Within r²SCAN + harmonic transition-state theory, a regular Ga-O bond near the interface of amorphous HfO2 on amorphous InGaZnO4 (1.4 Å into the amorphous InGaZnO4 from interface 2, total charge 0, reaction: among the atoms of Ga-O + H2, a step that breaks Ga-O and H-H and forms Ga-O, In-H, Zn-O and O-H) (remark: one path at one site in one model; a more direct path may be much lower; only H's modes are counted; no tunnelling; not checked against measurements) is found to have a hydrogen/deuterium rate ratio of the forward reaction at 125 °C of 1.9, a hydrogen/deuterium rate ratio of the forward reaction at 400 °C of 1.8, a kinetic isotope effect on the reverse rate constant, kH/kD, at 125 °C of 2.6 and a kinetic isotope effect on the reverse rate constant, kH/kD, at 400 °C of 2.0.